Computed values

Q: What does r2SCAN give for Pd8AuGa2 (Immm)?
A: The orbital-resolved DOS at E_F for Pd 4d (eV⁻¹ per Pd atom) is 0.36, the orbital-resolved DOS at E_F for Au 5d (eV⁻¹ per Au atom) is 0.19, the orbital-resolved DOS at E_F for Ga 4s (eV⁻¹ per Ga atom) is 0.087 and the orbital-resolved DOS at E_F for Ga 4p (eV⁻¹ per Ga atom) is 0.28.